First-principles data

## low-density a-InGaZnO₄ model with ρ = 5.24 g·cm⁻³, In atom (bonded to 5 O; 3.67 Å from the defect) at interstitial H (charge -1; as a hydroxyl; nearest metals Ga at 2.4 Å, Zn at 2.5 Å, Ga at 3.1 Å, Ga at 3.6 Å and Zn at 3.6 Å)
HSE06 on r²SCAN geometries results
remark: such values missed their lab check, which had only other elements; a learned potential made the glass; it may ionize in a larger cell; metals trap two of the electrons, and in HSE06 such forms are almost never as stable as charge +1; includes a lasting rearrangement of the glass
¹¹⁵In C_Q: -149 MHz

## glassy In₂O₃, In atom (bonded to 5 O; 3.96 Å from the defect) (the higher in coupling of 2 such) at an O vacancy (charge 0; the missing O was bonded to 3 In; nearest metals In at 1.9 Å, In at 2.4 Å, In at 3.1 Å, In at 3.7 Å and In at 3.8 Å)
r²SCAN results
remark: such values missed their lab check, which had only other elements; a learned potential made the glass; the structure isn't a minimum in HSE06; it may ionize in a larger cell; includes a lasting rearrangement of the glass
¹¹⁵In C_Q: 287 MHz
ηQ: 0.82